DFT results

Q: What does DFT-r2SCAN give for a (100)-oriented Hg₃STe₂ surface (space group Imm2) (8.9 Å film)?
A: The IP is 5.34 eV.

Task: estimate the PET-MAD-S 1.6 (machine-learned potential) result for the lanthanum yttrium nitride LaY₅N₆ (space group C2/m).
Answer: volume 15.3 Å³/atom

Q: What does PBEsol+U give for K2NiO2 (space group I4/mmm)?
A: The highest spin moment of any atom is 1.465 μB.

Q: What does DFT-HSE06 give for the (010) surface of Ag2PdF4 (space group P21/c) (4.4 Å film)?
A: The theoretical Eg is 3.09 eV.